1. MnPd2O6 [P-31m], 2D sheet, 1 layer thick: rVV10 CBM effective mass 1.09 m₀
2. LaHg2Tl [Fm-3m], neutral Tl vacancy (V_Tl), 32-atom supercell, referenced to the pure elements: r²SCAN defect formation enthalpy ΔHf 0.8 eV
3. La3Ag2Al7 [R-3m]: HSEsol N(E) within ~0.4 eV of EF 0.330 states/eV per atom
4. Au3Zn13 [Amm2]: r2SCAN+SOC (remark: doubtful) N(E) within ~0.4 eV of EF 0.260 states/eV per atom
5. Ti2NbB4(100) slab [Immm], 7.6 Å slab: HSE06 (remark: doubtful: it includes the strain energy of another functional's geometry) γ_surf 3.7 J/m²
6. BaAu2VSe4 [I222]: SevenNet-l3i5 (machine-learned potential) heat of formation -0.8 eV/atom
7. Ba2Ta2O7(110) slab [C2/m], 18.6 Å slab: PBEsol E_vac − E_VBM 6.2 eV
8. U2AsN2 [P-3m1], neutral N vacancy (V_N), 30-atom supercell: LDA N(E) within ~0.4 eV of EF 1.994 states/eV per atom, degree of spin polarisation around EF 45.28 %, total magnetic moment per cell 14.9 μB, largest local spin magnetic moment μ_spin 1.107 μB
9. Ta5CN4 [P-6m2], F substituting for N (site 2 of 2), 1 in 16: PET-MAD-S 1.6 (machine-learned potential) substitutional energy 1.9 eV
10. CaF2 [Fm-3m], (311) surface, 6.5 Å film: r²SCAN γ_surf 1.0 J/m² [experimental value: CaF2 (fluorite, Fm-3m): surface energy = 0.45 J/m² (controlled cleavage)]
11. Pd4Ag3Cu [C2/m], Cd on the Pd site (Cd_Pd), substitution level 1/16: BEEF-vdW (remark: doubtful: it includes the strain energy of another functional's geometry) substitutional energy -0.6 eV
12. Nb2W2Mo [Fmm2], (110) surface, 6.5 Å film: HISS (remark: doubtful: it includes the strain energy of another functional's geometry) γ_surf 3.6 J/m²
13. Y3C [Immm]: HSE06 calculated bandgap 0.0 eV
14. stannite Ag2CdGeSe4(100) slab, 5.9 Å slab: HISS+SOC calculated minimum direct band gap 2.289 eV
15. CuGaSn [R-3m], (11-20) surface, 10.7 Å film: HSE06 (remark: doubtful) N(E) within ~0.2 eV of EF 0.285 states/eV per atom
16. TaNbAgS4 [P3m1], 2D sheet, 1 layer thick: LDA (remark: doubtful) WF 6.0 eV
17. MAX-phase Ti2CGe, neutral C vacancy (V_C), 32-atom supercell, referenced to the pure elements: r²SCAN (remark: doubtful) defect formation enthalpy ΔHf 3.3 eV
18. Ba2UCoO6 [Fm-3m]: PBEsol+SOC net magnetization 0.3 μB/atom
19. Pd2Ge [P31m], Bi on the Pd site (Bi_Pd) (11-fold site), substitution level 1/18: r²SCAN length of lattice vector a 6.745 Å, unit cell dimension c 3.568 Å, average bond length at the dopant site (11 nearest neighbors) 2.988 Å, atomic volume change ΔΩ/Ω0 3.679 %
20. YMnCrSi2 [I-4m2], Cu on the Mn site (Cu_Mn), substitution level 1/5: optB88-vdW (remark: doubtful: it includes the strain energy of another functional's geometry) substitutional energy 0.2 eV
21. VFe6Ga [P4/mmm], Zn on the Ga site (Zn_Ga), substitution level 1/4: r²SCAN (remark: doubtful) substitutional energy 0.4 eV
22. 1T-PtSe2, Be on the Pt site (Be_Pt), substitution level 1/9: rVV10 substitutional energy 0.7 eV
23. NiPd7Cu4Sn4 [P-43m]: PBEsol heat of formation -0.4 eV/atom
24. Ta2Co3Si [P6_3/mmc]: PBEsol calculated bandgap 0.0 eV